{"formula": "TiPd4", "sg": "I4/m", "case": "(001) surface, 5.8 Å film", "xc": "PBEsol", "specific surface energy [J/m^2]": 1.94}
{"formula": "(110)-oriented Ba5Ag surface", "sg": "P4/mmm", "case": "slab thickness = 5.9 Å", "xc": "r²SCAN+SOC", "remark": "doubtful: it includes the strain energy of another functional's geometry", "specific surface energy [J/m^2]": 0.32}
{"formula": "(110)-oriented Y5InSe4 surface", "sg": "I4/m", "case": "slab thickness = 12.9 Å", "xc": "PET-OMat-S (machine-learned potential)", "specific surface energy [J/m^2]": 0.62}
{"formula": "(100)-oriented HfZrSn surface", "sg": "P4/nmm", "case": "slab thickness = 10.2 Å", "xc": "N12", "specific surface energy [J/m^2]": 1.99}
{"formula": "(110)-oriented Ta2NbMo3 surface", "sg": "P4/mmm", "case": "slab thickness = 6.8 Å", "xc": "PBEsol", "specific surface energy [J/m^2]": 3.03}
{"formula": "(110)-oriented SrSbS2I surface", "sg": "P21/m", "case": "slab thickness = 16.8 Å", "xc": "SOGGA", "remark": "doubtful: it includes the strain energy of another functional's geometry", "specific surface energy [J/m^2]": 0.19}
{"formula": "(110)-oriented RhNiCuZn surface", "sg": "F-43m", "case": "slab thickness = 8.2 Å", "xc": "r2SCAN", "specific surface energy [J/m^2]": 1.74}
{"formula": "SrZrO3", "sg": "C2/c", "case": "(001) surface, 5.5 Å film", "xc": "SevenNet-0 (machine-learned potential)", "specific surface energy [J/m^2]": 0.73}
{"formula": "(11-20)-oriented Ge3Si2C surface", "sg": "P3m1", "case": "slab thickness = 7.3 Å", "xc": "PET-MAD-S 1.6 (machine-learned potential)", "specific surface energy [J/m^2]": 0.71}
{"formula": "Rh2Pd3", "sg": "R-3m", "case": "(10-11) surface, 9.4 Å film", "xc": "r²SCAN+D3(BJ)", "specific surface energy [J/m^2]": 2.54}
{"formula": "(110)-oriented Ti5NbCo4 surface", "sg": "P4/mmm", "case": "slab thickness = 4.2 Å", "xc": "r2SCAN", "remark": "doubtful", "specific surface energy [J/m^2]": 2.14}
{"formula": "(100)-oriented Mg6RhAg surface", "sg": "I4/mmm", "case": "slab thickness = 6.8 Å", "xc": "PBEsol", "specific surface energy [J/m^2]": 0.97}
{"formula": "Pd2Ag7", "sg": "P-31m", "case": "(10-10) surface, 12.8 Å film", "xc": "HSE06", "remark": "doubtful: it includes the strain energy of another functional's geometry", "specific surface energy [J/m^2]": 1.07}
{"formula": "Ca2Ir2InSn3", "sg": "Cm", "case": "(010) surface, 4.3 Å film", "xc": "r2SCAN", "specific surface energy [J/m^2]": 1.01}
{"formula": "(100)-oriented HfNb2Sn surface", "sg": "P21/m", "case": "slab thickness = 4.2 Å", "xc": "MACE-MPA-0 (machine-learned potential)", "specific surface energy [J/m^2]": 1.69}
{"formula": "(100)-oriented GdCuO3 surface", "sg": "Pnma", "case": "slab thickness = 6.2 Å", "xc": "r2SCAN", "specific surface energy [J/m^2]": 1.12}